Calculated properties

Q: What does GAM give for Nb3Hf3GeSi2 (space group P-62m)?
A: The mean atomic volume is 17.3 Å³/atom.

Task: estimate the HISS result for TiNb2WCo2 (space group I4mm).
Answer: mean atomic volume 14.6 Å³/atom

Task: estimate the r²SCAN result for In4Al2NAs5 (space group P3m1) (-2% biaxial strain in the (0001) plane).
Answer: mean atomic volume 23.5 Å³/atom

Task: estimate the PET-OMAD-S+D3(BJ) (machine-learned potential) result for C2H6Br5SeTa (space group Cmc21) (+1.6% biaxial strain in the (100) plane).
Answer: mean atomic volume 18.5 Å³/atom